Simulation summary

Q: What does PBEsol give for the band of the wag of SiH2 bonded to I and O (one mode per cell) at the reacting site after the step O-H* + SiH2I2 → O-SiH2I* + HI on amorphous SiO2 surface model (OH coverage = 4.1 nm⁻²) (1.5 nm² cell) (remark: not checked against measurements; one small patch, and a learned potential made the glass; the product may have lower forms; rough, from few k-points)?
A: The infrared intensity (per cell, summed over both in-plane directions) is 430 km/mol.

Task: estimate the rev-vdW-DF2 result for the band of the symmetric Si-Cl stretch of Cl bonded to Si (mixed with the motion of the slab's own bonds; Si-Si stretch of Si bonded to three Cl and Si; one mode per cell) at the reacting site after the step SiHCl3(g) → SiCl3* + H* (at the two atoms of one dimer (bare Si and bare Si)) on bare Si(001)-2×1 (2.4 nm² cell) (remark: not checked against measurements; the product may have lower forms; less sure, as it couples to atoms that were held).
Answer: infrared intensity (per cell, field normal to the surface) 4.6 km/mol

Task: estimate the PBEsol result for the band of the bend of NH bonded to two Si (2 modes per cell) at the reacting site before the step Mo(CO)6 → Mo(CO)5* + CO on β-Si3N4(0001) with 6.0 NH2 and 6.0 NH per nm² (1.5 nm² cell) (remark: not checked against measurements; rough, from few k-points).
Answer: infrared intensity (per cell, summed over both in-plane directions) 400 km/mol

Q: What does PBEsol give for the band of the rock of CH3 bonded to N (the 2nd highest in wavenumber of 3 such; one mode per cell) at the reacting site after the step O-H* + SiMe2(NMe2)2 → O-SiMe2(NMe2)* + HNMe2 on hydroxylated monoclinic HfO2(-111) with terminal and bridging OH densities of 2.3 and 2.3 nm⁻² respectively (1.3 nm² cell) (remark: not checked against measurements; the product may have lower forms; rough, from few k-points)?
A: The infrared intensity (per cell, summed over both in-plane directions) is 0.9 km/mol.